With GGA-PBEsol, we obtain for the (11-20) rhombohedral Ag₅Al₃ surface (R3m) (thickness t = 4.4 Å) (remark: doubtful: this method may have relaxed the cell to another structure than the given one) a work function of 4.37 eV.
Calculations on the (110) tetragonal MnAgAl₂ surface (P4/mmm) (thickness t = 3.9 Å) with r²SCAN yield a work function of 4.30 eV.
With r²SCAN+SOC, we obtain for the (111) surface of Sc2Rh6B (Fm-3m) (13.7 Å film) a work function of 4.60 eV.
With GGA-PBEsol, we obtain for the (010) monoclinic Zr₂Mo₃Si₄ surface (P2₁/c) (thickness t = 10.1 Å) a work function of 3.77 eV.
Calculations on a film, in (100) orientation, of Y₂Ni₂Sn (thickness: approx. 7 Å, indexing: ordered cell) with BEEF-vdW yield a work function of 3.32 eV.
With TM, we obtain for the (001) surface of Mg4YPt2 (P42/mnm) (11.1 Å film) a work function of 3.87 eV.
Calculations on the (100) surface of BaAgGaGe2 (I-4m2) (6.9 Å film) with GGA-PBEsol yield a work function of 3.72 eV.
With r²SCAN, we obtain for a (001) film of Ti2NbGe6 (about 14 Å thick ({0001} on the underlying hexagonal axes)) a work function of 4.10 eV.